Q: What does r²SCAN+rVV10 give for Fm-3m YN(100) on Fm-3m CaO(100)?
A: The interface separation energy is 2.12 J m-2, the shortest interatomic distance across the interface is 2.43 Å and the interface dipole potential step ΔV is 1.10 eV.

Q: What does HSE06 with spin–orbit coupling give for the ZnxCd1−xSe (x = 0.125)–MgSe1−xTex (x = 0.125) heterointerface, (001) orientation, at the in-plane lattice constant of Zn0.25Cd0.75Se?
A: The barrier height for electrons going from Zn0.125Cd0.875Se to MgSe0.875Te0.125 is 1.19 eV, the barrier height for holes going from Zn0.125Cd0.875Se to MgSe0.875Te0.125 is 0.456 eV, the computed band gap E_g of Zn0.125Cd0.875Se is 1.44 eV and the computed band gap E_g of MgSe0.875Te0.125 is 3.08 eV.

Task: estimate the PBEsol result for W4Re [I4/mmm].
Answer: E_form 0.05 eV per atom

Q: What does r²SCAN+rVV10 with HSE06 band edges give for Pd(001) on calcite-structured MgCO3(10−14)?
A: The electron injection barrier is 3.07 eV.

Q: What does r²SCAN+rVV10 give for a cubic Ir(110)/hexagonal MnAs(10-11) stack, fit 3?
A: The interface separation energy is 3.46 J m-2, the shortest interatomic distance across the interface is 2.39 Å and the contact potential difference is 1.70 eV.

Task: estimate the r²SCAN+rVV10 result for a cubic CaS(100)/cubic CoAl2O4(100) stack.
Answer: shortest interatomic distance across the interface 2.16 Å and interface dipole potential step ΔV -2.06 eV

Task: estimate the r²SCAN+rVV10 result for a hexagonal AlN(0001)A/SiC(111)B (F-43m) stack.
Answer: interface separation energy 7.23 J m-2, shortest interatomic distance across the interface 1.89 Å and interface dipole potential step ΔV -0.552 eV

Task: estimate the r2SCAN result for Ca4Bi2O9 [R32].
Answer: E_form -2.22 eV per atom